Calculated properties

At the transition-state theory on HSE06-D3(BJ)//r2SCAN+rVV10 level, tricarbonyl(trimethylenemethane)ruthenium adsorbed on a full inhibitor layer of (dimethylamino)trimethylsilane (bound by SiMe3(NMe2) + H* → SiC3H9* + C2H7N; 2.7 per nm²) on native oxide of tungsten, modeled as amorphous WO3 with 4.1 OH per nm² (1.46 nm² periodic slab model) (remark: not checked against measurements; one patch of a glass that a learned potential made; with estimated vibrations) shows a log10 of the rate constant of molecular desorption in s⁻¹ (150 °C) of 12.8. According to r2SCAN, cleavage through a sheet of Pb on Si sites in the (111) plane of Si [Fd-3m] (1.95 Pb per nm² or 1 per 4 primitive cells of the plane, neutral cell, cut between atomic planes 2.36 Å apart) has a traction (at a rigid opening of 2.2 Å) of 2.54 GPa. At the r2SCAN+rVV10 on rescaled rev-vdW-DF2 geometries level, a layer of atomic O on the Si-terminated C54-TiSi2(111) surface (axes a < b < c, 4.4 O atoms/nm²) (remark: the same calculation in rev-vdW-DF2 missed its lab check on pure metals; the clean surface is partly reconstructed) shows a mean adsorption energy per O atom (O taken from gaseous H2O minus H2, negative if exothermic) of -1.32 eV. According to rev-vdW-DF2, the reaction Rh(EtCp)(cod)(g) + 15 O2(g) → Rh(s) + 15 CO2(g) + 21/2 H2(g) (cod: 1,5-cyclooctadiene) (remark: this method missed its lab check, putting depositions too far uphill) has an electronic reaction energy of -58.01 eV, a reaction free energy with each gas at 1 bar (200 °C) of -64.90 eV, a reaction free energy with each gas at 1 bar (300 °C) of -66.02 eV and a reaction free energy with each gas at 1 bar (400 °C) of -67.17 eV. At the ωB97X-D3(BJ) level, the gas-phase ligand exchange Ti(CH3CH(CH3)O)4 + AlH3 → TiH(CH3CH(CH3)O)3 + AlH2(CH3CH(CH3)O) shows a reaction entropy at 298 K and 1 bar of 45.4 J/(mol K) and a zero-point contribution to the reaction enthalpy of 4.6 kJ/mol. According to HSE06, Si-doped t-HfO2 (P42/nmc, 6.25% Si on cation sites) (zero external stress, random alloy modelled by one Hf30Si2O64 SQS) (remark: not checked against measurements; the tetragonal cell is distorted, and is tetragonal only on average) has a calculated band gap (counting any defect levels) of 6.24 eV. At the ωB97M-V//ωB97X-D3(BJ) level, gaseous BEtCl2 (name: dichloro(ethyl)borane) shows a Cl 3p share of the orbital emptied by vertical ionization of 53 %, a C 2p share of the orbital emptied by vertical ionization of 32 %, a H 1s share of the orbital emptied by vertical ionization of 7 % and a root-mean-square radius of the orbital emptied by vertical ionization of 2.0 Å. At the HSE06 on r2SCAN geometries level, an In atom (bonded to 5 O; 2.99 Å from the defect) at an O vacancy (charge +2; the missing O was bonded to 2 In and 2 Zn; nearest metals Zn at 2.5 Å, Zn at 2.5 Å, In at 2.5 Å, In at 3.0 Å and Zn at 3.1 Å) in a-InGaZnO (In:Ga:Zn = 2:1:3) (remark: such values missed their lab check, which had only other elements; a learned potential made the glass) shows a quadrupole coupling C_Q of ¹¹⁵In of 333 MHz.